DFT results

Formula & Space group & System & Theory & net spin magnetization integrated over the cell [Bohr magnetons] & Highest spin magnetic moment among all atomic sites [Bohr magnetons] \\
\hline
Rb$_{2}$MnCl$_{6}$ & Fm$\bar{3}$m & O-for-Cl substitution, 1 out of 24 & PBEsol & 11 & 2.787 \\
B1 calcium oxide & - & As-for-O substitution, 1 out of 16 & r2SCAN & 1 & 0.467 \\